Computed values

| crystal | symmetry | case | method | remark | result | experimental value |
|---|---|---|---|---|---|---|
| VNbCN | I41md | - | DFT-PBEsol | - | lowest optical phonon at the zone centre (negative if imaginary) 130.7 cm⁻¹ | - |
| Cu2CdTiS4 | I-42m | -1% uniaxial strain along [100] | DFT-PBEsol | - | lowest optical phonon at the zone centre (negative if imaginary) 57.67 cm⁻¹ | - |
| tantalum disulphide | R-3m | -2.4% biaxial strain in the (0001) plane, other dimensions held | HSE06+D3(BJ) | - | lowest optical phonon at the zone centre (negative if imaginary) 249.3 cm⁻¹ | - |
| W8Hg | I4/mmm | +3.6% uniaxial strain along [001], other dimensions held | DFT (r2SCAN) | - | lowest optical phonon at the zone centre (negative if imaginary) 45.70 cm⁻¹ | - |
| Ba10CaLa | I4/mmm | +2% biaxial strain in the (100) plane, other dimensions held | DFT-PBEsol | - | lowest optical phonon at the zone centre (negative if imaginary) 24.57 cm⁻¹ | - |
| IrPdO4 | Cmmm | +2.25% biaxial strain in the (001) plane, other dimensions held | DFT (r2SCAN) | - | lowest optical phonon at the zone centre (negative if imaginary) 46.32 cm⁻¹ | - |
| lithium indium ditelluride | P-3m1 | +1.5% uniaxial strain along [11-20] | DFT (r2SCAN) | - | lowest optical phonon at the zone centre (negative if imaginary) 81.85 cm⁻¹ | - |
| MgCd4S2Se3 | R3m | - | DFT-PBEsol | - | lowest optical phonon at the zone centre (negative if imaginary) 24.69 cm⁻¹ | - |
| KYO2 | P63/mmc | - | DFT (LDA) | - | lowest optical phonon at the zone centre (negative if imaginary) 56.80 cm⁻¹; mean electronic relative permittivity 3.664; long-wavelength refractive index (mean over directions) 1.914; birefringence (extraordinary less ordinary index) -0.144 | - |
| V2SiO5 | I41/amd | -3% uniaxial strain along [001] | MACE-MPA-0 (machine-learned potential) | - | lowest optical phonon at the zone centre (negative if imaginary) 102.0 cm⁻¹ | - |
| Sr2ScAgF8 | I4/mmm | - | PET-MAD-S 1.6+D3(BJ) (machine-learned potential) | - | lowest optical phonon at the zone centre (negative if imaginary) 34.70 cm⁻¹ | - |
| Ti3MoRh2 | P4/mmm | - | PET-OMat-S (machine-learned potential) | - | lowest optical phonon at the zone centre (negative if imaginary) 88.94 cm⁻¹ | - |
| CrHfWN3 | P3m1 | on the lattice of CrTiWN3 | PET-OMat-S (machine-learned potential) | - | lowest optical phonon at the zone centre (negative if imaginary) 112.8 cm⁻¹ | - |
| VTaCN | P31m | - | DFT-PBEsol | - | lowest optical phonon at the zone centre (negative if imaginary) 125.7 cm⁻¹; resistivity from phonons at 300 K (in the basal plane) 60.57 μΩ cm; resistivity from phonons at 300 K (along c) 74.60 μΩ cm; electron-phonon coupling constant λ 0.542; electrons' mean free path at 300 K 3.421 nm | - |
| LaYAgZn | P4mm | - | PET-MAD-S 1.6 (machine-learned potential) | - | lowest optical phonon at the zone centre (negative if imaginary) 71.17 cm⁻¹ | - |
| vanadium(II) selenide | P63/mmc | - | DFT-PBEsol | not the ground state | lowest optical phonon at the zone centre (negative if imaginary) 143.4 cm⁻¹ | - |
| In4As2NP | Cm | +1% uniaxial strain along [001] | DFT (r2SCAN) | - | lowest optical phonon at the zone centre (negative if imaginary) 37.25 cm⁻¹ | - |
| orthorhombic CaZrO3 | Pnma | - | r2SCAN+D3(BJ)-ATM | - | lowest optical phonon at the zone centre (negative if imaginary) 93.65 cm⁻¹; mean electronic relative permittivity 4.266; long-wavelength refractive index (mean over directions) 2.065 | refractive index = 2.05 (orthorhombic perovskite, at 589 nm, least principal value) |
| hcp gold | - | - | PET-OMat-S (machine-learned potential) | - | lowest optical phonon at the zone centre (negative if imaginary) 36.64 cm⁻¹ | - |
| InGa3Te2Se2 | R3m | -0.5% biaxial strain in the (0001) plane | PET-OMat-S+D3(BJ) (machine-learned potential) | - | lowest optical phonon at the zone centre (negative if imaginary) 19.82 cm⁻¹ | - |
| CuAu2Zn | P4/mmm | - | hybrid DFT (HSE06) | - | lowest optical phonon at the zone centre (negative if imaginary) 61.90 cm⁻¹ | - |
| SiGe | Fmmm | at 2 GPa | GFN1-xTB (tight binding) | - | lowest optical phonon at the zone centre (negative if imaginary) 79.10 cm⁻¹ | - |
| NiAu2In | P4/mmm | - | vdW-DF-C09 | - | lowest optical phonon at the zone centre (negative if imaginary) 65.41 cm⁻¹ | - |
| B5P2As2Sb | R3m | - | GFN1-xTB (tight binding) | - | lowest optical phonon at the zone centre (negative if imaginary) 76.04 cm⁻¹ | - |